Calculated properties

Crystal; Space group; Functional; Result
Mo₃Nb₂Ta; P4/mmm, no. 123; r2SCAN; "unscreened plasma frequency 7.9 eV; rms Fermi velocity 0.85 ×10⁶ m/s; logarithmic average phonon frequency ω_log 20 meV; Allen–Dynes root-mean-square phonon frequency ω2 22 meV; product λ⟨ω²⟩ of electron-phonon coupling strength and mean-square phonon energy 140 meV²; phonon energy at which the cumulative electron-phonon coupling λ(ω) reaches half its total 23 meV"
TiW₇; P4/mmm, no. 123; PBEsol + SOC; "plasma energy ħω_p along a 5.8 eV; Drude plasma energy ħω_p in the c direction 6.1 eV"